Computed values

crystal & symmetry & case & functional & remark & result & experiment \\
\hline
tetragonal Fe2CoPd & P4/mmm, no. 123 & +3% shear, axes [100] and [001] & GGA-PBEsol & - & mean distance to the nearest neighbour 2.523 Å; shortest distance from Pd to its first shell of neighbours 2.523 Å; longest distance from Pd to its first shell of neighbours 2.602 Å & - \\
hexagonal HgGeN2 & P-6m2, no. 187 & - & LAK & doubtful & density of states at the Fermi level 0.380 states/eV per atom; mean Fermi velocity 3.558 10⁵ m/s & - \\
D022 NbPd3 & I4/mmm & - & r²SCAN & - & lattice constant a 3.904 Å; lattice constant c 8.031 Å; density 11.18 g/cm³; mean distance to the nearest neighbour 2.761 Å; shortest distance from Nb to its first shell of neighbours 2.761 Å; longest distance from Nb to its first shell of neighbours 2.800 Å & a = 3.895, c = 7.913 Å (D022) \\
orthorhombic HfSnO4 & Cmmm, no. 65 & - & GGA-PBE & doubtful: it includes the strain energy of another functional's geometry & formation energy -2.5 eV per atom & - \\
Ge2Si2C & R3m & -3% biaxial strain in the (0001) plane & GGA-PBEsol & - & density of states within about 0.2 eV of the Fermi level 0.227 states/eV per atom; mean in-plane stress, positive in tension -4.592 GPa & - \\
trigonal ordered Mg0.5Zn0.5O & P3m1, no. 156 & +3% (0001) biaxial strain & revPBE & - & hole mass (harmonic mean over directions) 0.790 m_e; energy relative to the unstrained cell 10.33 meV/atom; mean in-plane stress, positive in tension 3.800 GPa & - \\
ScGaAl2N4 & Cm & -3% uniaxial strain along [010] & GGA-PBEsol & - & lattice constant a 11.83 Å; lattice constant b 3.124 Å; lattice constant c 5.630 Å; density 4.077 g/cm³; mean distance to the nearest neighbour 1.915 Å; shortest distance from Sc to its first shell of neighbours 2.006 Å & - \\
fcc Cu & - & - & GGA-PBE & - & density of states within about 0.4 eV of the Fermi level 0.302 states/eV per atom; highest zone-centre vibration of the computed cell 238.1 cm⁻¹ & - \\